Crystal & Case & Functional & Rh–F distance (bond broken in the reaction) [Å] & Rh-F Mayer bond order (bond broken by the reaction) & H–P distance (bond broken in the reaction) [Å] & H-P Mayer bond order (bond broken by the reaction) & Rh-P internuclear distance for the bond formed in going from reactants to products [Å] & Mayer bond order (MBO) of the Rh–P bond created during the reaction \\
\hline
reactant-side complex (gas-phase protolysis, RhF6 + PH3 → Rh(PH2)F5 + HF) & quartet spin state & ωB97X-D3(BJ) & 1.99 & 0.43 & 1.40 & 0.94 & 3.42 & 0.00 \\